First-principles data

* SiO2(001) (I-42d) (distorted by relaxation) on cubic NbN(100): r2SCAN+rVV10 (remark: carriers leaked into the film; this method missed its lab check) out-of-plane electronic dielectric constant of the film 2.25